First-principles data

- LaNi2SnP (P4/nmm), (100) surface, 6.4 Å film: HSE06 calculated band gap E_g 0.00 eV
- scandium indium aluminum nitride ScInAlN3 (C2/c), (010)-oriented surface, 14.0 Å thick film: HSE06 calculated band gap E_g 0.70 eV
- VWMoRu (F-43m), (110) surface, 4.3 Å film: HSE06 calculated band gap E_g 0.00 eV
- SrCaNi4F12 (C2/m): HSE06 calculated band gap E_g 6.37 eV
- LaAg2Al2 (I4/mmm), (100) surface, 9.0 Å film: WC calculated band gap E_g 0.00 eV
- tantalum niobium arsenide TaNbAs2 (Pc): LDA calculated band gap E_g 0.00 eV
- YCu4Zn2 intermetallic (I4/mmm), (100)-oriented surface, 15.9 Å thick film: r²SCAN calculated band gap E_g 0.00 eV
- Cd2MgS2Se (Cm): HSE06 calculated band gap E_g 2.05 eV
- V2MoAu intermetallic (P4/mmm), (110)-oriented surface, 8.8 Å thick film: HISS calculated band gap E_g 0.00 eV
- Cs2Ga3 intermetallic (I4/mmm), (101)-oriented surface, 5.8 Å thick film: r²SCAN calculated band gap E_g 0.49 eV
- Ti3Au4 (I4/mmm): HSE06 calculated band gap E_g 0.00 eV
- Mo2S2SeTe (Pm): r²SCAN calculated band gap E_g 0.82 eV